We ran DFT (r2SCAN) on the point defect Cu(Ta) in Ta4N5 [#87] (rich limits from the elemental reference phases or the onset of spontaneous vacancy formation, neglecting secondary compound phases) (remark: not checked against measurements) and found that its Cu impurity formation energy in the Ta-rich limit, referenced to bulk Cu is 3.31 eV and its Cu impurity formation energy in the N-rich limit, referenced to bulk Cu is 1.35 eV.